Computed values

Compound & Space group & System & Functional & Remark & Result \\
\hline
AlSiSe$_{3}$ & P-31m, no. 162 & F atom occupying a Se lattice site, in the growth environment that most promotes this defect & r²SCAN+rVV10 with HSE06 band edges & further charges may be stable & formation energy for E$_{F}$ in the middle of the band gap 1.72 eV \\
lithium niobate-type zinc metagermanate & - & neutral missing Zn atom, zinc chemical potential at its upper limit & DFT-r2SCAN & - & E$_{form}$ 6.1 eV \\
Zr$_{2}$Co$_{0.75}$Ir$_{0.25}$ & I4/mcm, no. 140 & configurationally random alloy & DFT-r2SCAN & - & cell volume per atom 19 A^3/atom \\
kagome Fe3Sn2 & R-3m & dilute Cu solute & DFT-r2SCAN & it replaces Fe & solution enthalpy at the solid solubility limit 0.13 eV; volume change of the host lattice 0.7 Å³ per solute atom \\
(110) silver tetraiodozincate surface & Pmn2$_{1}$, no. 31 & terminated by Zn over I, from the bulk band edges & DFT-HSE06 & - & ionization energy 6.5 eV \\
CaAg$_{2}$SiSe$_{4}$ & I222, no. 23 & Si-on-Se antisite & r²SCAN+rVV10 with HSE06 band edges & further charges may be stable & number of unpaired electrons in the -1 charge state 1; number of unpaired electrons in the -2 charge state 0.00 \\
(111) Heusler LuNi$_{2}$Sn surface & - & terminated by a half layer of Lu over Ni & DFT-r2SCAN & - & work function φ 2.9 eV \\
(011) LaGe$_{5}$ surface & Immm, no. 71 & terminated by a half layer of La over Ge & DFT-r2SCAN & - & surface energy σ 0.8 J m-2 \\
c-silicon & - & As–Pt complex ($\mathrm{As_{Si}}$–$\mathrm{Pt_{Si}}$) & DFT-HSE06 & - & association energy ($\mathrm{As_{Si}}^{+1}$ + $\mathrm{Pt_{Si}}^{0}$ -> ($\mathrm{As_{Si}}$-$\mathrm{Pt_{Si}}$)$^{+1}$, energy cost of separating the pair) 0.52 eV; association energy ($\mathrm{As_{Si}}^{+1}$ + $\mathrm{Pt_{Si}}^{-1}$ -> ($\mathrm{As_{Si}}$-$\mathrm{Pt_{Si}}$)$^{0}$, energy cost of separating the pair) 0.76 eV; association energy ($\mathrm{As_{Si}}^{+1}$ + $\mathrm{Pt_{Si}}^{-1}$ + e⁻ -> ($\mathrm{As_{Si}}$-$\mathrm{Pt_{Si}}$)$^{-1}$, energy cost of separating the pair) 0.90 eV \\
(110) Ca$_{2}$RhCuGa surface & Imm2, no. 44 & terminated by Ga over Ca & DFT-r2SCAN & - & work function φ 3.4 eV \\
Cu6SnWSe8 & F-43m & Gd on Cu's site, in the growth that favours it most & r²SCAN with HSE06 band edges & further charges may be stable & formation energy for E$_{F}$ in the middle of the band gap 1.87 eV \\
cubic diamond (carbon) & - & P–S complex ($\mathrm{P_{C}}$–$\mathrm{S_{C}}$) & DFT-HSE06 & - & association energy ($\mathrm{P_{C}}^{+1}$ + $\mathrm{S_{C}}^{+1}$ -> ($\mathrm{P_{C}}$-$\mathrm{S_{C}}$)$^{+2}$, energy cost of separating the pair) -1.84 eV; association energy ($\mathrm{P_{C}}^{+1}$ + $\mathrm{S_{C}}^{0}$ -> ($\mathrm{P_{C}}$-$\mathrm{S_{C}}$)$^{+1}$, energy cost of separating the pair) -0.26 eV; association energy ($\mathrm{P_{C}}^{0}$ + $\mathrm{S_{C}}^{-1}$ -> ($\mathrm{P_{C}}$-$\mathrm{S_{C}}$)$^{-1}$, energy cost of separating the pair) 2.07 eV; association energy ($\mathrm{P_{C}}^{0}$ + $\mathrm{S_{C}}^{-1}$ + e⁻ -> ($\mathrm{P_{C}}$-$\mathrm{S_{C}}$)$^{-2}$, energy cost of separating the pair) 2.19 eV \\
gamma-yttrium disilicate & - & As atom occupying a Si lattice site & r²SCAN with HSE06 band edges & - & no-phonon line energy for hole trapping by the defect in charge state -1 3.44 eV; Franck–Condon relaxation energy on hole trapping by the -1 charge state 1.57 eV; ⟨ħω⟩ (h⁺ capture, initial q = -1) 61 meV; S (Huang–Rhys, lower bound) for h⁺ capture at q = -1 25.8; classical activation energy for non-radiative capture of a hole by the defect with charge -1 0.56 eV; free-to-bound emission peak (radiative hole capture, initial q = -1) 1.87 eV \\
(110) Cu$_{2}$ZnSiTeS$_{3}$ surface & Cm, no. 8 & terminated by a half layer of Zn over S, from the bulk band edges & DFT-r2SCAN & - & ionization energy 5.4 eV \\
(0001) 6H-perovskite Ba$_{3}$MgSb$_{2}$O$_{9}$ surface & - & terminated by a half layer of Mg over BaO$_{3}$ & DFT-r2SCAN & - & occupied surface-state energy referenced to the valence band top 0.18 eV; empty surface state depth below E$_{C}$ 0.38 eV; azimuthally averaged tensile surface stress -1.5 N/m \\
Li$_{4}$TaNb$_{3}$O$_{12}$ & R3, no. 146 & neutral missing O atom, 9b site (0.01, 0.63, 0.22), under O-rich conditions & DFT-r2SCAN & - & defect formation energy without geometry optimisation 6.65 eV; ΔM$_{tot}$ 0.0 μ_B \\
KLaS2 & R-3m & N on S's site & r²SCAN+rVV10 with HSE06 band edges & - & zero-phonon line for electron capture in charge state 0 2.22 eV; reorganisation energy λ for electron capture by a centre of charge 0 0.63 eV; average phonon energy for electron capture in charge state 0 27 meV; lower bound to the Huang-Rhys S factor for electron capture at a centre in charge state 0 23.6; classical barrier for nonradiative electron capture in the 0 charge state 1.00 eV; luminescence peak if a centre of charge 0 captures an electron radiatively 1.59 eV \\
BaCaMgAsP & Cmc2$_{1}$, no. 36 & Li atom occupying a Mg lattice site & DFT-HSE06 & - & E(0/-1) - E$_{VBM}$ 0.02 eV; E$_{CBM}$ - E(0/-1) 1.29 eV \\
PtO2N2 & R-3m & Cl on O's site & r²SCAN+rVV10 with HSE06 band edges & further charges may be stable & E(+1/0) - E$_{VBM}$ 1.63 eV; E$_{CBM}$ - E(+1/0) 1.72 eV \\
W(Te$_{0.9335}$S$_{0.0665}$)$_{2}$ & P6$_{3}$/mmc, no. 194 & configurationally random alloy & r²SCAN+rVV10 & - & formation energy per atom -0.1 eV/atom \\
BaAsSe3 & P21/c & Br on Se's site, site 4e at 0.13 0.19 0.95 & r²SCAN+rVV10 with HSE06 band edges & further charges may be stable & E(+1/-1) - E$_{VBM}$ 1.18 eV; E$_{CBM}$ - E(+1/-1) 1.23 eV \\
EuAuIn & Pnma, no. 62 & Au_In + In_Au antisite pair, charge: 0 & DFT-r2SCAN & - & energy required to interchange two atoms on nearby lattice sites 0.56 eV \\
(0001) TiFe$_{6}$Ge$_{6}$ surface & P6/mmm, no. 191 & terminated by a half layer of Ge over Ge & DFT-r2SCAN & - & azimuthally averaged tensile surface stress 2.5 N/m \\
MgCdO2 & R-3m & F on O's site, in the growth that favours it most & r²SCAN with HSE06 band edges & - & formation energy (charge +1, Fermi level at VBM) -2.03 eV; formation energy (charge 0, Fermi level at VBM) 0.89 eV \\